Computed values

formula & symmetry & case & theory & remark & result \\
\hline
La5NS4(110) & No. 139 & 5.7-Å-thick slab & HISS & - & work function 1.95 eV \\
Pb6SrY & No. 225 & - & DFT (r2SCAN) & - & lattice constant a 9.854 Å \\
La2Rh4AgSn3 & C222 & Sb substituting for Sn (8-fold site), 1 in 9 & DFT (PBEsol) & - & substitution energy -0.16 eV \\
CaAu4Al8 & I4/mmm & - & MACE-MPA-0 (machine-learned potential) & - & elastic constant C44 23.64 GPa; highest zone-centre vibration of the computed cell 362.7 cm⁻¹; Poisson's ratio (Hill average) 0.357; longitudinal speed of sound in a polycrystal 4.326 km/s; transverse speed of sound in a polycrystal 2.040 km/s; elastic Debye temperature 261.7 K \\
Cu3NiSi4Zr2 & No. 115 & palladium substitutional on copper (site 1 of 3), sublattice concentration 1/12 & r2SCAN+SOC & doubtful: it includes the strain energy of another functional's geometry & substitution energy -0.48 eV \\
W2SeTe3 & - & neutral W vacancy (next to 2 Se, 4 Te and 2 W) in a sheet, 36-atom cell & DFT (r2SCAN) & - & height between the outermost atoms 3.955 Å; mean outward shift of the defect site's first shell of neighbours -0.002 Å; largest shift of a host atom 0.401 Å \\
FH2K3(100) & No. 71 & 3.9-Å-thick slab & DFT (r2SCAN) & - & ionization potential 3.79 eV \\
As2HfMn4(100) & No. 136 & 10.4-Å-thick slab & DFT (PBEsol) & doubtful & density of states within about 0.2 eV of the Fermi level 0.720 states/eV per atom; spin polarisation near the Fermi level 5.61 %; largest spin moment on one atom 3.360 μB \\
NiO6RuSr(11-20) & No. 149 & 7.5-Å-thick slab & DFT (PBEsol) & - & electron affinity 5.98 eV \\
MoSSe & - & chlorine substitutional on selenium in a sheet, sublattice concentration 1/12 & hybrid DFT (HSE06) & doubtful & work function 4.23 eV \\
Al5P2AsSb2 & Imm2 & - & hybrid DFT (HSE06) & - & lattice constant a 4.091 Å; lattice constant b 20.48 Å; lattice constant c 5.780 Å; density 3.535 g/cm³; mean distance to the nearest neighbour 2.450 Å; shortest distance between two atoms 2.389 Å \\
Sc3Zr & P-6m2 & (11-20) surface, 8.1 Å film & DFT (r2SCAN) & - & work function 3.16 eV \\
Rh5V & - & (010) film, thickness of about 11 Å, with substitution of the outermost Rh by Pd & DFT (PBEsol) & - & work function 4.81 eV \\
Al2Pd2Ti3 & No. 166 & neutral interstitial carbon atom, relative to the pure elements, supercell of 28 atoms & hybrid DFT (HSE06) & doubtful: it includes the strain energy of another functional's geometry & formation energy 0.86 eV \\
MoTa2 & No. 164 & neutral molybdenum-site vacancy, Ta-rich limit, 36-atom supercell & r2SCAN+SOC & doubtful: it includes the strain energy of another functional's geometry & formation energy 3.47 eV \\
Ca5Pd4Rh & No. 123 & - & DFT (PBEsol) & - & density of states within about 0.2 eV of the Fermi level 0.379 states/eV per atom; shear modulus (Hill average) 27.60 GPa; Young's modulus (Hill average) 72.82 GPa; elastic constant C11 100.5 GPa; elastic constant C12 52.95 GPa; elastic constant C13 52.73 GPa \\
O3ScY & No. 74 & barium substitutional on yttrium, sublattice concentration 1/6 & r2SCAN+rVV10 & - & net spin moment of the cell 1 μB; largest spin moment on one atom 0.630 μB \\
B2Ba2CaPt7 & No. 12 & neutral antisite calcium on the platinum sublattice (13-fold site), relative to the pure elements, supercell of 36 atoms & hybrid DFT (HSE06) & doubtful: it includes the strain energy of another functional's geometry & formation energy 2.28 eV \\
MoN3W2 & No. 187 & neutral molybdenum-site vacancy, 24-atom host supercell & DFT (r2SCAN) & - & density of states within about 0.4 eV of the Fermi level 0.445 states/eV per atom \\
Ge7Si5Sn2 & No. 1 & arsenic substitutional on germanium (site 2 of 7), sublattice concentration 1/14 & DFT-LDA & - & computed widest gap near the Fermi level 0.250 eV; computed gap between filled and empty levels 0.000 eV \\
Ni2Pb2Sn2Zn & No. 8 & - & DFT-LDA & - & density of states within about 0.4 eV of the Fermi level 0.444 states/eV per atom \\
CdHgZnTe3 & P3m1 & Ga substituting for Cd (site 2 of 2), 1 in 8 & DFT (r2SCAN) & - & lattice constant a 4.534 Å; lattice constant c 22.27 Å; mean distance from the doped site to its 4 nearest neighbours 2.754 Å; change in volume per atom 0.027 % \\
ordered Ta0.25Nb0.75N & No. 25 & vanadium substitutional on niobium (site 2 of 3), V doping level: 8.33% & DFT (PBEsol) & - & density of states within about 0.4 eV of the Fermi level 0.221 states/eV per atom \\
RuAsTe & P21/c & (001) surface, 14.7 Å film & hybrid DFT (HSE06) & doubtful: it includes the strain energy of another functional's geometry & surface energy 1.22 J/m2 \\